Computed values

Formula; Case; Theory; Remark; Result
amorphous Ga-Zn-O with Ga:Zn = 2:1; "Ga atom (bonded to 4 O; 3.54 Å from the defect) at an O vacancy with one H 2.0 Å away (charge -1; as H on metal; the missing O was bonded to 2 Ga and 2 Zn; the metals nearest to the vacant site are Ga at 1.5 Å, Zn at 1.6 Å, Ga at 2.0 Å, Zn at 2.7 Å and Zn at 2.8 Å)"; HSE06 on r2SCAN geometries; "such values missed their lab check; a learned potential made the glass; metals trap two of the electrons; the sign means little, as η is near 1"; ⁷¹Ga QCC (C_Q) -12.7 MHz
amorphous InGaZnO₄ (a-InGaZnO₄); "Ga atom (bonded to 4 O; 3.27 Å from the defect) at an O vacancy with one H 2.2 Å away (charge -1; as H on metal; the missing O was bonded to 1 Ga and 2 Zn; the metals nearest to the vacant site are Zn at 1.6 Å, Ga at 1.7 Å, Zn at 1.7 Å, Zn at 2.7 Å and Zn at 3.3 Å)"; HSE06 on r2SCAN geometries; "such values missed their lab check; a learned potential made the glass; it may ionize in a larger cell; metals trap two of the electrons, and in HSE06 such forms are almost never as stable as charge +1"; ⁷¹Ga QCC (C_Q) 16.3 MHz
amorphous In-Ga-O with In:Ga = 1:5; "Ga atom (bonded to 4 O; 3.52 Å from the defect) at an O vacancy with two H 3.9 and 4.1 Å away (charge 0; as two H on metals; the missing O was bonded to 3 Ga; the metals nearest to the vacant site are Ga at 2.1 Å, Ga at 2.1 Å, Ga at 2.8 Å, Ga at 2.9 Å and Ga at 2.9 Å)"; LAK on r2SCAN geometries; "such values missed their lab check; a learned potential made the glass; includes a lasting rearrangement of the glass"; ⁷¹Ga QCC (C_Q) 17.9 MHz
amorphous In-Ga-Zn-O (In:Ga:Zn = 2:3:1); "Ga atom (bonded to 5 O; 2.35 Å from the defect) at interstitial H (charge -1; as a hydroxyl; nearest metals Ga at 2.3 Å, In at 2.7 Å, In at 2.8 Å, In at 3.1 Å and Ga at 3.2 Å)"; DFT-r2SCAN; "such values missed their lab check; a learned potential made the glass; it may ionize in a larger cell; metals trap two of the electrons, and in HSE06 such forms are almost never as stable as charge +1"; "⁷¹Ga QCC (C_Q) 13.4 MHz; asymmetry η_Q of the quadrupole coupling tensor 0.40"
amorphous Ga-Zn-O with Ga:Zn = 5:1; Ga atom (bonded to 4 O at 1.81 to 1.87 Å) (the highest in coupling of 3 such), defect-free, quenched sample 5; r2SCAN with semicore states; "such values missed their lab check; a learned potential made the glass"; ⁷¹Ga QCC (C_Q) 13.7 MHz
amorphous In-Ga-Zn oxide (In:Ga:Zn = 3:2:1); "Ga atom (bonded to 5 O; 3.71 Å from the defect) at interstitial H (charge -1; as H on metal; nearest metals In at 1.8 Å, Ga at 1.9 Å, Ga at 2.3 Å, In at 2.6 Å and Ga at 3.7 Å)"; HSE06 on r2SCAN geometries; "such values missed their lab check; a learned potential made the glass; usually not the lowest form at this charge; includes a lasting rearrangement of the glass"; ⁷¹Ga QCC (C_Q) 19.6 MHz
amorphous Ga-Zn-O with Ga:Zn = 1:1; "Ga atom (bonded to 4 O; 2.07 Å from the defect) at an O vacancy holding one H (charge +1; as H on metal; the missing O was bonded to 2 Ga and 1 Zn; nearest metals Ga at 1.5 Å, Ga at 2.1 Å, Zn at 2.3 Å, Ga at 3.3 Å and Ga at 3.4 Å)"; HSE06 on r2SCAN geometries; "such values missed their lab check; a learned potential made the glass"; ⁷¹Ga QCC (C_Q) 20.9 MHz
amorphous In-Ga-O with In:Ga = 2:1; "Ga atom (bonded to 5 O; 2.95 Å from the defect) at interstitial H (charge -1; as H on metal; nearest metals In at 2.0 Å, In at 2.0 Å, Ga at 3.0 Å, Ga at 3.2 Å and In at 3.5 Å)"; HSE06 on r2SCAN geometries; "such values missed their lab check; a learned potential made the glass; usually not the lowest form at this charge; includes a lasting rearrangement of the glass"; ⁷¹Ga QCC (C_Q) -29.5 MHz